DFT results

1. acetic acid adsorbed on Ir(111), with a quarter layer of O in fcc hollows (2×2), adsorbed without dissociation, 0.98/nm²: vdW-DF2 (remark: at best metastable, as a reacted form is lower in r2SCAN+rVV10) shortest O_ads–Ir_surf bond distance 2.28 Å